CuCaP₂ (Cmcm, orthorhombic) | DFT (r2SCAN) | mean Bader charge on calcium atoms 1.44 e | mean Bader charge on copper atoms 0.14 e | mean Bader charge on phosphorus atoms -0.79 e